YMgSnH (P-6m2)
functional: r²SCAN, averaged at 300 K
mean hole effective mass m_h*: 1.02 m_e

TlInS2 (I-42d)
functional: r²SCAN, averaged at 300 K
mean hole effective mass m_h*: 0.90 m_e

TlPb2Nb3O10 (C2/m)
functional: r²SCAN, averaged at 300 K
mean hole effective mass m_h*: 3.98 m_e

rocksalt scandium(III) nitride
functional: r²SCAN+rVV10, averaged at 300 K
mean hole effective mass m_h*: 0.42 m_e

LiBaSb (P63/mmc)
functional: r²SCAN+rVV10, averaged at 300 K
mean hole effective mass m_h*: 0.43 m_e

RbY2CuS4 (Cmcm)
functional: r²SCAN+rVV10, averaged at 300 K
mean hole effective mass m_h*: 0.99 m_e

cadmium carbodiimide (R-3m)
functional: r²SCAN, averaged at 300 K
mean hole effective mass m_h*: 0.85 m_e

Hf3Se2S7 (P-1)
functional: a calculation of effective masses (r²SCAN on HSE06+D3's structure, without spin-orbit coupling)
mean hole effective mass m_h*: 0.83 m_e
electron DOS mass: 1.51 m_e
lightest principal electron mass: 0.07 m_e
interband spacing to the next-higher band at the electron band edge: 0.23 eV
hole density-of-states effective mass: 1.75 m_e
m_h* along the lightest direction: 0.40 m_e

Li6CaCd2O6 (R-3)
functional: r²SCAN, averaged at 300 K
mean hole effective mass m_h*: 2.71 m_e

pyrochlore Y2Ge2O7 (Fd-3m)
functional: r²SCAN, averaged at 300 K
mean hole effective mass m_h*: 2.58 m_e

CrTeCl (P3m1)
functional: r²SCAN+rVV10, averaged at 300 K
mean hole effective mass m_h*: 0.75 m_e

MgMn2As2 (P-3m1)
functional: r²SCAN, averaged at 300 K
mean hole effective mass m_h*: 0.69 m_e

Ac2GeI2 (R-3m)
functional: r²SCAN+D4, averaged at 300 K
mean hole effective mass m_h*: 0.96 m_e

cubic PMW
functional: a calculation of effective masses (r²SCAN on HSE06's structure, without spin-orbit coupling)
mean hole effective mass m_h*: 0.53 m_e
electron DOS mass: 2.63 m_e
lightest principal electron mass: 1.23 m_e
effective electron mass m_n* in the direction of largest mass: 1.23 m_e
interband spacing to the next-higher band at the electron band edge: 0.00 eV
hole density-of-states effective mass: 1.21 m_e

AgRhS2 (R-3m)
functional: r²SCAN, averaged at 300 K
mean hole effective mass m_h*: 1.31 m_e

hexagonal zinc thioindate (P3m1)
functional: r²SCAN+rVV10, averaged at 300 K
mean hole effective mass m_h*: 0.83 m_e